Calculated properties

According to HSE06 ΔSCF on r2SCAN+rVV10 geometries, a Ta atom (in C8H20N2OTa; bonded to 2 N and O, and to O of the surface) of the adsorbed product of the step O-Ta(NtBu)(NEt2)2* + H2O → O-Ta(NtBu)(NEt2)(OH)* + HNEt2 (earlier: Ta(NtBu)(NEt2)3 binds at O-H and loses NEt2 as HNEt2) on amorphous Ta$_2$O$_5$ bearing 4.7 OH groups per square nanometer (θ = 0.79 nm⁻²) (remark: its lab check passed, but had no case like this; one small patch, and a learned potential made the glass; the surface is metastable, as it has a lower form; the product may have lower forms; less sure for a transition metal in a compound) has a Ta 4f7/2 core-level shift with respect to the substrate line of -1.73 eV.
According to r2SCAN ΔSCF on r2SCAN+rVV10 geometries, a Ta atom (in C6H18N3Ta; bonded to 3 N, and to 2 O of the surface) of the adsorbed product of the step O-H* + O-Ta(NMe2)4* → (O)2Ta(NMe2)3* + HNMe2 (earlier: Ta(NMe2)5 binds at O-H and loses NMe2 as HNMe2) on amorphous SiO$_2$ bearing 4.1 OH groups per square nanometer (θ = 0.69 nm⁻²) (remark: not checked against measurements; one small patch, and a learned potential made the glass; the surface is metastable, as it has a lower form; the product may have lower forms; less sure for a transition metal in a compound) has a ΔE$_B$(Ta 4f7/2) relative to Ta bonded to 5 N in gas-phase PDMAT of 1.19 eV, an initial-state part of the Ta 4f7/2 shift (relative to Ta bonded to 5 N in gaseous Ta(NMe2)5) of 1.54 eV and a final-state (screening) part of the Ta 4f7/2 shift (relative to Ta bonded to 5 N in gaseous Ta(NMe2)5) of -0.35 eV.
According to HSE06 ΔSCF on r2SCAN+rVV10 geometries, a Ta atom (bonded to 5 Cl, and to As of the surface) of intact adsorbed TaCl5 on clean GaAs(110) (θ = 0.74 nm⁻²) (remark: not checked against measurements; less sure, as electrons probably drifted into a level that the hole pulls down; less sure for a transition metal in a compound) has a Ta 4f7/2 chemical shift referenced to the tantalum atom bonded to 5 Cl in the free TaCl$_5$ molecule of -2.60 eV.
According to r2SCAN ΔSCF on r2SCAN+rVV10 geometries, a surface Ta atom (bonded to 3 N, and to O and C of the adsorbate; level with the adsorbate-free surface's top heavy atom; Ta-N 2.22 to 2.26 Å, Ta-adsorbate O 2.22 Å, Ta-adsorbate C 2.25 Å) beside reacted acetic acid (split into C2H3O (on Ta), O (on Ta) and H (on Ta)) on bare θ-TaN(0001), ending in Ta (θ = 1.12 nm⁻²) (remark: its lab check passed, but had no case like this; the surface is metastable, as it has a lower form; other products may be lower) has a Ta 4f7/2 core-level shift with respect to the substrate line of -0.67 eV, an initial-state Ta 4f7/2 chemical shift referenced to the substrate signal of -0.27 eV and a final-state component of the Ta 4f7/2 CLS (referenced to the substrate line) of -0.40 eV.
According to HSE06 ΔSCF on r2SCAN+rVV10 geometries, a Ta atom (in C6H19N3OTa; bonded to O and 3 N, and to 2 O of the surface) of the adsorbed product of the step O-Ta(NMe2)4* + H2O → O-Ta(NMe2)3(OH)* + HNMe2 (earlier: Ta(NMe2)5 binds at O-H and loses NMe2 as HNMe2) on amorphous InGaZnO$_4$ bearing 6.9 OH groups per square nanometer (θ = 0.86 nm⁻²) (remark: not checked against measurements; one small patch, and a learned potential made the glass; the surface is metastable, as it has a lower form; the product may have lower forms; less sure for a transition metal in a compound) has a ΔE$_B$(Ta 4f7/2) relative to Ta bonded to 5 N in gas-phase PDMAT of 0.85 eV.
At the HSE06 ΔSCF on r2SCAN+rVV10 geometries level, a Ta atom (in Cl4Ta; bonded to 4 Cl, and to N of the surface) of the adsorbed product of the step N-H* + TaCl5 → N-TaCl4* + HCl on β-Si$_3$N$_4$(0001) (6.0 NH$_2$/nm², 6.0 NH/nm²) (θ = 0.67 nm⁻²) (remark: not checked against measurements; the product may have lower forms; less sure for a transition metal in a compound) shows a Ta 4f7/2 chemical shift referenced to the tantalum atom bonded to 5 Cl in the free TaCl$_5$ molecule of -4.55 eV.